{"compound": "W2RuPt", "space_group": "No. 123", "system": "at the lattice parameters of W2RuNi", "method": "SCAN", "remark": "doubtful", "D(E) averaged from about 0.2 eV below to about 0.2 eV above EF [states/eV per atom]": 0.381}
{"compound": "InGaAsSb", "space_group": "No. 59", "system": "at the lattice parameters of InAlAsSb", "method": "GGA-PBEsol", "remark": "doubtful", "D(E) averaged from about 0.2 eV below to about 0.2 eV above EF [states/eV per atom]": 0.414}
{"compound": "La2CoN3", "space_group": "No. 71", "method": "GGA-PBEsol", "D(E) averaged from about 0.2 eV below to about 0.2 eV above EF [states/eV per atom]": 0.652, "degree of spin polarisation around EF [%]": -51.34, "largest atomic spin magnetic moment [Bohr magnetons]": 1.177}
{"compound": "CsHg", "space_group": "No. 2", "method": "GGA-PBEsol", "D(E) averaged from about 0.2 eV below to about 0.2 eV above EF [states/eV per atom]": 0.707, "modulus of rigidity (Hill average) [GPa]": 3.07, "isotropic Young's modulus in the Voigt–Reuss–Hill (VRH) scheme [GPa]": 8.07, "Poisson's ratio (Voigt–Reuss–Hill average)": 0.314, "isotropic aggregate VP [km/s]": 1.368, "shear sound speed (polycrystalline) [km/s]": 0.713}
{"compound": "S", "space_group": "No. 139", "system": "at 2 gigapascals", "method": "HSE06+D3(BJ)", "D(E) averaged from about 0.2 eV below to about 0.2 eV above EF [states/eV per atom]": 0.236, "mean magnitude of the group velocity on the Fermi surface [10⁵ m/s]": 11.82}
{"compound": "Al3Mo2Cu", "space_group": "No. 123", "system": "at the lattice parameters of Ti3Mo2Cu", "method": "HSE", "remark": "doubtful: the cell isn't fully relaxed", "D(E) averaged from about 0.2 eV below to about 0.2 eV above EF [states/eV per atom]": 0.405, "elastic constant C11 [GPa]": 148.2, "elastic constant C12 [GPa]": 58.01, "elastic constant C13 [GPa]": 107.3, "elastic constant C33 [GPa]": 49.49, "elastic constant C44 [GPa]": 53.81}
{"compound": "MgCd2SeTe2", "space_group": "No. 71", "method": "GGA-PBEsol", "D(E) averaged from about 0.2 eV below to about 0.2 eV above EF [states/eV per atom]": 0.288}
{"compound": "Nb3C4", "space_group": "No. 71", "system": "at the lattice parameters of Nb3B4", "method": "r²SCAN", "D(E) averaged from about 0.2 eV below to about 0.2 eV above EF [states/eV per atom]": 0.400, "modulus of rigidity (Hill average) [GPa]": 99.20, "isotropic Young's modulus in the Voigt–Reuss–Hill (VRH) scheme [GPa]": 265.1, "Poisson's ratio (Voigt–Reuss–Hill average)": 0.337, "isotropic aggregate VP [km/s]": 7.370, "shear sound speed (polycrystalline) [km/s]": 3.658}
{"compound": "TaIr2", "space_group": "Cmmm", "system": "-4.5% uniaxial strain along [100]", "method": "v2-sregTM", "D(E) averaged from about 0.2 eV below to about 0.2 eV above EF [states/eV per atom]": 0.481}
{"compound": "BaSbAs2", "space_group": "C2/m", "system": "+4.5% shear strain between [010] and [100]", "method": "HSE", "D(E) averaged from about 0.2 eV below to about 0.2 eV above EF [states/eV per atom]": 0.021}
{"compound": "PbRhF6", "space_group": "R-3", "method": "LDA", "D(E) averaged from about 0.2 eV below to about 0.2 eV above EF [states/eV per atom]": 0.845, "degree of spin polarisation around EF [%]": -70.85, "largest atomic spin magnetic moment [Bohr magnetons]": 0.576}
{"compound": "B2 IrAl", "space_group": "Pm-3m", "system": "at 12 GPa", "method": "GGA-PBEsol", "D(E) averaged from about 0.2 eV below to about 0.2 eV above EF [states/eV per atom]": 0.260, "mean magnitude of the group velocity on the Fermi surface [10⁵ m/s]": 4.636}
{"compound": "ordered Hf0.8Ti0.2C", "space_group": "No. 166", "method": "HSE", "D(E) averaged from about 0.2 eV below to about 0.2 eV above EF [states/eV per atom]": 0.099}
{"compound": "VRh", "space_group": "Cmmm", "system": "-0.75% uniaxial strain along [010]", "method": "revTPSS", "D(E) averaged from about 0.2 eV below to about 0.2 eV above EF [states/eV per atom]": 0.732, "mean magnitude of the group velocity on the Fermi surface [10⁵ m/s]": 2.790}
{"compound": "CoNi4Al5", "space_group": "No. 156", "method": "r²SCAN", "D(E) averaged from about 0.2 eV below to about 0.2 eV above EF [states/eV per atom]": 0.571, "degree of spin polarisation around EF [%]": -27.05, "largest atomic spin magnetic moment [Bohr magnetons]": 1.568}
{"compound": "epsilon-Ti2N", "space_group": "P42/mnm", "method": "r2SCAN-L", "D(E) averaged from about 0.2 eV below to about 0.2 eV above EF [states/eV per atom]": 0.480}